First-principles data

Hafnium-site copper (Cu_Hf) in HfZrO4 (HZO) (Pc) (ordered alloy, lowest-energy configuration for each charge state) was studied in DD-r2SCAN (remark: not checked against measurements), where its (2-/3-) level relative to the valence band maximum equals 4.62 eV, its pressure coefficient of ε(-2/-3) − EV equals 42 meV/GPa and its ∂(E_CBM − ε(-2/-3))/∂P equals -29 meV/GPa.

Within r2SCAN+rVV10, initially bare Pt(111), after adsorbing 22.5 O per nm² (0.80 nm² cell) (remark: a rebuilt layer, which a real surface needn't reach; r2SCAN+rVV10's magnetism here may be an artefact) is found to have a back bonds broken per computational cell of 37.

gaseous TaHF3⁻ (singlet, anion of: trifluorohydridotantalum) was studied in PBE0-D3(BJ)//ωB97X-D3(BJ), where its electronic energy difference (triplet minus singlet) equals 0.27 eV.

The band of the antisymmetric C-H stretch of CH3 bonded to N (the higher in wavenumber of 2 such; 3 modes per cell) at the reacting site after the step Ge-H* + Hf(NMe2)4 → Ge-Hf(NMe2)3* + HNMe2 on Ge(100)-(2×1), with one H on each dimer atom (1.3 nm² cell) was studied in r2SCAN+rVV10 (remark: the product may have lower forms), where its harmonic wavenumber of the lowest mode in the band equals 3078 1/cm and its harmonic vibrational frequency of the band's highest mode equals 3086 1/cm.